Calculated properties

CaAg$_{4}$P$_{2}$ (calcium silver phosphide) in Cmmm was studied in LDA (remark: doubtful: it includes the strain energy of another functional's geometry), where its formation energy equals -0.33 eV atom⁻¹. Hf3PtS7Se in P3m1 was studied in rev-vdW-DF2, where its formation energy equals -1.37 eV atom⁻¹. Within PBEsol, BaAl$_{2}$HfO$_{6}$ (barium aluminum hafnium oxide) in R32 is found to have a formation energy of -3.02 eV atom⁻¹. Within PBEsol, the Zr-Cr-Al compound ZrCrAl$_{6}$ in P4/mmm is found to have a formation energy of -0.30 eV atom⁻¹. Within OFR2, Sc2Sn in P4/nmm is found to have a formation energy of -0.63 eV atom⁻¹. the Ti-Co-Al compound Ti$_{2}$Co$_{3}$Al$_{3}$ in P4mm was studied in GAM, where its formation energy equals -0.27 eV atom⁻¹. Within r²SCAN, MgZn$_{2}$SSe$_{2}$ in Imm2 is found to have a formation energy of -1.10 eV atom⁻¹. Within RPA@r2SCAN, the Ta-Re compound Ta$_{8}$Re in I4/mmm is found to have a formation energy of -0.10 eV atom⁻¹. Within r²SCAN, CrSeO$_{6}$ in P4/mmm is found to have a formation energy of -0.54 eV atom⁻¹. CoAuInSb (cobalt gold indium antimonide) in P2/m was studied in mBEEF (remark: doubtful: it includes the strain energy of another functional's geometry), where its formation energy equals -0.09 eV atom⁻¹. ordered CdSe$_{0.2}$Te$_{0.8}$ in I-4m2 was studied in TM (remark: doubtful: it includes the strain energy of another functional's geometry), where its formation energy equals -0.36 eV atom⁻¹. RbNa$_{2}$P (rubidium sodium phosphide) in Pmmn was studied in SCAN+rVV10, where its formation energy equals -0.40 eV atom⁻¹. Within PET-OMat-S (machine-learned potential), the Co-Ni-Ag-Al compound CoNiAgAl$_{3}$ in I4/mmm (I4/mmm ordering, 80% unlike pairs) is found to have a formation energy of -0.43 eV atom⁻¹. TiSiC$_{2}$ in P-4m2 was studied in HSE06, where its formation energy equals -0.13 eV atom⁻¹. Zn$_{2}$HfSe$_{4}$ (zinc hafnium selenide) in I-42m was studied in SevenNet-0 (machine-learned potential), where its formation energy equals -0.82 eV atom⁻¹. Ge$_{4}$TeF$_{6}$ in R3 was studied in vdW-DF-C09 (remark: doubtful: it includes the strain energy of another functional's geometry), where its formation energy equals -1.65 eV atom⁻¹. Within r²SCAN, ScWN3 in C2/m is found to have a formation energy of -1.10 eV atom⁻¹. Within optB86b-vdW, the Lu-Ni-Ga compound LuNiGa$_{5}$ in P4/mmm is found to have a formation energy of -0.45 eV atom⁻¹. Within vdW-DF, MgCd$_{2}$SnSe$_{4}$ (magnesium cadmium tin selenide) in Imm2 is found to have a formation energy of -0.46 eV atom⁻¹. Within PBEsol, TiNb3CN3 in P3m1 is found to have a formation energy of -1.19 eV atom⁻¹. C$_{20}$H$_{10}$N$_{4}$S$_{2}$ in P-1 was studied in rVV10, where its formation energy equals 0.01 eV atom⁻¹. PoSbBr in P3m1 was studied in RPA@r2SCAN, where its formation energy equals -0.40 eV atom⁻¹. the Pt-Ni compound Pt$_{3}$Ni$_{5}$ in P4/mmm was studied in PBEsol, where its formation energy equals -0.05 eV atom⁻¹. Within r²SCAN, MnFe3 in Pmma is found to have a formation energy of 0.16 eV atom⁻¹. Rb$_{2}$Cd$_{2}$AsBi in P4mm was studied in PET-MAD-S 1.6 (machine-learned potential), where its formation energy equals -0.48 eV atom⁻¹. Within PBEsol, Sr8Ir4Fe3Co in R3m is found to have a formation energy of -0.04 eV atom⁻¹. Rb$_{3}$TaSeTe$_{3}$ in R3m was studied in PET-OMat-S (machine-learned potential), where its formation energy equals -0.88 eV atom⁻¹. Within AM05, LiGaS2 in Amm2 (remark: doubtful: it includes the strain energy of another functional's geometry) is found to have a formation energy of -0.85 eV atom⁻¹. Within PBEsol, Zr$_{2}$Mo$_{2}$C$_{3}$N in R-3m is found to have a formation energy of -0.53 eV atom⁻¹. Within SevenNet-0 (machine-learned potential), the Ni-Pd-Sn compound NiPdSn$_{8}$ in C222 is found to have a formation energy of -0.21 eV atom⁻¹. ordered ZnS$_{0.125}$Se$_{0.875}$ in P3m1 was studied in HSE06, where its formation energy equals -0.87 eV atom⁻¹. SbAs$_{3}$Se$_{6}$ in P2$_{1}$/m was studied in r2SCAN+rVV10 (remark: doubtful: it includes the strain energy of another functional's geometry), where its formation energy equals -0.15 eV atom⁻¹.